At the r2SCAN meta-GGA level, F solute at the Σ5 (210)[001] STGB in bcc W (substitutional (W replaced), solute loading 1.11 atoms per nm²) shows a closest F-W approach of 2.18 angstrom, a fluorine solute charge by Bader partitioning of -0.82 e and a segregation-induced normal expansion of the grain boundary, relative to the undecorated boundary of -0.05 angstrom.